compound, space group, case, method, E_vac − E_VBM [eV], measured
BaSr2CrF8, P-1, "(110) surface, 7.1 Å film", HSE06, 6.15, -
(110) gamma-copper(I) iodide surface, -, 8.4 Å slab, HSE06, 5.61, CuI (F-43m): ionisation energy 6 eV (photoemission threshold)
Sn3GeS4Se4, -, "neutral sulfur-on-selenium antisite (S_Se) (site 3 of 4) in a sheet, 36-atom supercell", HISS, 6.89, -
GeAsSe, C2/m, "atomically thin sheet, 5-layer stack", r2SCAN+D3(BJ)-ATM, 4.96, -
Hf5S6Se4, C2/m, "atomically thin sheet, 2-layer stack", rVV10, 6.03, -
HfTiSnS6, -, "neutral S vacancy (site 1 of 2) in a sheet, 36-atom cell", PBEsol, 6.17, -
(100) Ba4SbTe2Br surface, I4/mmm, 3.4 Å slab, HISS, 3.44, -
(100) HgZn2S3 surface, Imm2, 3.9 Å slab, r²SCAN, 6.14, -
YFBr2, -, "neutral yttrium vacancy defect (Vac_Y) in a sheet, 36-atom supercell", AM05, 6.39, -
(100) strontium selenite surface, Pnma, 12.5 Å slab, r2SCAN+D3(BJ)-ATM, 5.78, -
(11-20) Y2AsSb surface, P63/mmc, 6.2 Å slab, HSE06, 4.22, -
(11-20) α-strontium uranate surface, -, 7.8 Å slab, HSE06, 5.57, -